DFT results

ilmenite SnZnO₃, neutral oxygen vacancy defect (VO) / r2SCAN with the RPA's correction / O vacancy formation energy with RPA correction: 4.40 eV